Computed values

HLE16 gives Na2BeGeAs2 (No. 156) a calculated largest Eg near the Fermi energy of 1.483 eV and a calculated HOMO-LUMO energy gap ΔEHL of 1.483 eV.
BEEF-vdW gives Ru substituting for Y in rock-salt YN (Fm-3m) (1 in 16) a calculated largest Eg near the Fermi energy of 0.701 eV. In experiments on undoped YN (Fm-3m), the band gap is 1.5 eV.
DSH gives Sr2OBr2 (Ibam) a calculated largest Eg near the Fermi energy of 6.461 eV and a calculated HOMO-LUMO energy gap ΔEHL of 6.461 eV.
HSE06 gives Mg2ZnAs2 (No. 156) a calculated largest Eg near the Fermi energy of 1.137 eV and a calculated HOMO-LUMO energy gap ΔEHL of 1.137 eV.